Calculated properties

1. elementary step CoCl2(ads) + Si(ads) → CoCl(ads) + SiCl(ads) on Si-terminated CoSi2(111) at a precoverage of 16.1 Si nm⁻², supercell area of 1.12 nm²: rev-vdW-DF2 (remark: the barrier may be too low, as DFT didn't follow the whole path; DFT didn't follow the whole path) Co-Cl bond length in the transition state (breaking bond) 3.19 Å, length of the forming Cl-Si bond in the transition state 2.16 Å, magnitude of the TS imaginary frequency with the slab atoms held fixed 39 cm-1, net Bader charge of the adsorbate at the transition state -0.92 e, change in forward activation energy on including zero-point energy -0.01 eV